Calculated properties

* gas-phase electron-impact dissociative ionization e + AlH3(AsH3) → AlH2(AsH3)⁺ + H + 2e: PBE0-D3(BJ)//ωB97X-D3(BJ) (remark: not checked against measurements) thermodynamic threshold (T = 0 K) 9.42 eV
* amorphous In-Zn-O with In:Zn = 1:3, Zn atom (neighbours O at 1.97, 1.98 and 2.01 Å; H at 1.67 Å; nearest metal Zn at 2.69 Å; 1.67 Å from the defect) at interstitial H (charge -1; as H on metal; nearest metals Zn at 1.7 Å, Zn at 1.7 Å, Zn at 2.6 Å, Zn at 2.6 Å and Zn at 2.7 Å): LAK on r2SCAN geometries (remark: such values missed their lab check; a learned potential made the glass; usually not the lowest form at this charge) zinc-67 quadrupolar coupling C_Q 11.9 MHz, asymmetry parameter of the nuclear quadrupole interaction 0.34
* surface-fluorinated monoclinic ZrO2(-111) (F coverage: 18.0 atoms/nm²), reaction Zr(hfac)2* + 2 F* → Zr vacancy + ZrF2(hfac)2(g) at a top Zr atom (originally bonded to already come out onto the surface, 6.4 Å from its site, and has 6 F), on a reconstructed surface, cell area 1.33 nm²: ωB97M-V//r2SCAN+rVV10 (remark: not checked against measurements; crowded by its periodic images; the surface has many rebuilt forms, and lower ones may exist; the surface is metastable, as it has a lower form) etch product desorption energy 3.33 eV
* SiH2(NHtBu)2 adsorbed on α-quartz SiO2(0001) with 9.7 geminal silanols per nm², coverage 0.70 per nm², intact: HSE06-D3//r2SCAN+rVV10 (remark: the same calculation in r2SCAN+rVV10 missed its lab check) E_ads (negative for stable adsorption) -0.91 eV
* F on O's site in amorphous In-Ga-Zn oxide (In:Ga:Zn = 2:1:3), at an O site originally bonded to Zn at 1.88 Å, Zn at 1.92 Å, In at 2.04 Å, Fermi level at the conduction band minimum, against ½F2 and ½O2: r2SCAN (remark: a learned potential made the glass; not checked against measurements; one site in one model; in a larger cell the conduction band may take its electrons) energy required to form the defect in charge state -1 0.51 eV
* amorphous In-Ga-Zn oxide (In:Ga:Zn = 4:1:1), O atom (of a hydroxyl; neighbours In at 2.11 Å (which has 5 O), In at 2.15 Å (5 O); H at 0.990 Å; 0.99 Å from the defect) at interstitial H (charge +1; as a hydroxyl; nearest metals In at 2.6 Å, In at 2.6 Å, In at 2.7 Å, In at 3.2 Å and In at 3.5 Å): r2SCAN (remark: not checked against measurements; a learned potential made the glass; the structure isn't a minimum in HSE06; without the cell's charged background, about 0.2 eV higher per unit of positive charge; with the core hole its sign may differ) O 1s XPS binding energy shift (initial-state approximation) referenced to the mean of all O sites in the defect-free film 0.41 eV, initial-state O 1s core-level binding energy shift relative to the same atom in the defect-free structure 0.87 eV
* gas-phase electron-impact dissociative ionization e + GeHI → GeI⁺ + H + 2e: r2SCAN-D4//ωB97X-D3(BJ) (remark: not checked against measurements) thermodynamic threshold (T = 0 K) 9.96 eV
* diamond-cubic germanium in Fd-3m, interstitial Cl: HSE06 closest chlorine–germanium distance, charge state +1 2.24 Å
* the reaction CH2* → CH* + H* on Co(0001): harmonic transition-state theory on rev-vdW-DF2 (remark: this method missed its lab check on barriers) log10 k_fwd (s⁻¹) at 200 °C 11.6, log10 k_fwd (s⁻¹) at 300 °C 11.9, log10 k_fwd (s⁻¹) at 400 °C 12.1, log₁₀(k_−1/s⁻¹), reverse step, per site with θ = 1 for each reacting adsorbate, T = 300 °C 8.4
* gaseous TaO, name: tantalum monoxide: ωB97M-V//ωB97X-D3(BJ) (remark: not checked against measurements) vertical ionisation energy (VIE) 8.11 eV, adiabatic ionisation energy 8.08 eV
* Li7Pb2 in P-3m1, r2SCAN-optimized geometry: PBEsol + Boltzmann transport with a constant mean free path (remark: the same calculation in r2SCAN missed its lab check; so anisotropic that a polycrystal's value can lie far from the mean) apparent carrier concentration from the magnitude of the mean Hall coefficient at 295 K 0.686 ×10²² cm⁻³, Hall mobility at 295 K normalized to a 1 nm mean free path 3.77 cm²/(V s)
* a CuInP2S6-type monolayer of CuInP2S6, at +2% biaxial strain, in a form with the mobile ion in the middle plane, moved towards the other metal, on the polar form's lattice: LDA (remark: not checked against measurements) E − E_polar 215.94 meV per 10-atom cell
* the reaction Mo(NH)* → MoN* + H* on Mo/N-terminated β-Mo2N(001): optB88-vdW//rev-vdW-DF2 (remark: the same calculation in rev-vdW-DF2 missed its lab check; the program warned about an electronic state) barrier height from the adsorbed reactant to the transition state 0.93 eV
* Cu2O(100) with 5.6 bridging OH per nm² (a model of copper's native oxide), dicarbonyl(methylcyclopentadienyl)(nitrosyl)molybdenum adsorbed, 1.43 nm² cell: transition-state theory on r2SCAN+rVV10 (remark: not checked against measurements) kB T² d ln k_des/dT for molecular desorption at 250 °C 0.80 eV, log10 of the attempt frequency for molecular desorption in s⁻¹ at 250 °C 18.0, 150 °C rate constant for desorption as the intact molecule, as log10(k/s⁻¹) 8.5, 250 °C rate constant for desorption as the intact molecule, as log10(k/s⁻¹) 10.3, 350 °C rate constant for desorption as the intact molecule, as log10(k/s⁻¹) 11.6, 450 °C rate constant for desorption as the intact molecule, as log10(k/s⁻¹) 12.4
* clean (111) surface of copper, reaction Ru(EtCp)2 → C14H17Ru* + H* (by C-H scission; Ru(EtCp)2 = bis(ethylcyclopentadienyl)ruthenium) at a full inhibitor layer of 1-octanethiol (bound by OctSH → C8H17S* + ½ H2; 6.1 per nm²), 1.48 nm² supercell: optB88-vdW//r2SCAN+rVV10 (remark: not checked against measurements; a structure isn't fully relaxed; a surface atom is drawn up, over an unknown barrier; from a constrained structure, not a true saddle) apparent activation energy relative to the separated reactants 8.75 eV, barrier height measured from the adsorbed state 9.40 eV, change in transition-state energy on inhibition, inhibited minus uninhibited, most favourable site on each surface 8.57 eV
* non-crystalline InGaZnO4, O atom (bonded to 2 In, 1 Ga and 1 Zn; 3.16 Å from the defect) at an O vacancy (charge 0; the missing O was bonded to 3 In and 1 Ga; nearest metals In at 1.9 Å, In at 2.0 Å, In at 2.5 Å, Ga at 2.5 Å and Ga at 2.9 Å): r2SCAN (remark: not checked against measurements; a learned potential made the glass; with the core hole its sign may differ) O 1s XPS binding energy shift (initial-state approximation) referenced to the mean of all O sites in the defect-free film 0.69 eV, initial-state O 1s core-level binding energy shift relative to the same atom in the defect-free structure 0.16 eV
* bare Pnma-NiSi(010) (shortest cell edge along b), surface Si atom (bonded to 4 Ni and Si, and to O of the adsorbate; level with the adsorbate-free surface's top heavy atom) beside intact adsorbed WOCl4, θ = 0.89 nm⁻²: RPBE ΔSCF on r2SCAN+rVV10 geometries (remark: its lab check passed, but had no case like this; the thin slab distorts; the surface is metastable, as it has a lower form; at best metastable, as a reacted form is lower) Si 2p3/2 XPS peak position on a Fermi-referenced binding-energy scale calibrated with one measured line 99.94 eV, Si 2p3/2 core-level shift with respect to the substrate line 0.26 eV
* monoclinic hafnium(IV) oxide, H–Sn defect pair (H_i–Sn_Hf), charge +1, C1 symmetry, local vibrational mode: the highest of 2, mainly a stretch of O-H: HSE06 at r2SCAN's lattice ν_harm 3588 cm⁻¹
* clean Si(001)-2×1, strained by +3.0% in its plane, reaction Si2H6(g) → Si2H5* + H* (dissociative adsorption) at the two atoms of one dimer (bare Si and bare Si), 2.51 nm² cell: HSE06-D3(BJ)//r2SCAN+rVV10 (remark: r2SCAN+rVV10 missed its lab check on barriers) ΔE‡ (from the adsorbed state) 0.18 eV, TS energy vs. separated reactants -0.63 eV, reverse barrier height Eb,rev 2.09 eV, overall reaction barrier, maximum energy rise from any state to a subsequent state 0.18 eV
* ClF3 on fluorinated α-Al2O3(0001) with 15.3 bridging F/nm², molecular adsorbate, areal density 0.73 nm⁻²: r2SCAN+rVV10 nearest nonbonded approach of adsorbate Cl to surface F 2.98 Å, largest adsorption-induced change in Cl-F bond length 0.007 Å
* Hf2Ga3 in Fdd2, r2SCAN structure, axes c < a < b: PBEsol mean Fermi velocity vF 4.36 ×10⁵ m/s
* gaseous SiH2Br, name: bromosilyl radical: PBE0-D3(BJ)//ωB97X-D3(BJ) (remark: not checked against measurements) vertical ionisation energy (VIE) 8.76 eV, electron affinity at the fixed neutral geometry 1.17 eV, adiabatic electron affinity Eea 1.90 eV, E(neutral) − E(anion) at the anion's equilibrium geometry 2.51 eV
* zinc-blende gallium monoarsenide, Al dopant on a Ga site, BTE-RTA at 300 K, neutral defect density of 1e20 cm^-3: r2SCAN + T-matrix and Boltzmann transport (remark: this method missed its lab check) 50% accumulation frequency of the lattice thermal conductivity 1.7 THz, phonon mean free path ℓ at which the normalised accumulated κ is 50% 220 nm
* unpassivated, adsorbate-free Si(001) surface, 2×1, reaction 2 P (top layer) → P2(g) + a dimer vacancy (desorption of a group V dimer) at the two atoms of one dimer (bare P and bare P), 2.36 nm² surface cell: RPBE//r2SCAN+rVV10 (remark: not checked against measurements; a spin crossing wasn't calculated; its electronic state is in doubt; no saddle was found) forward activation energy 4.10 eV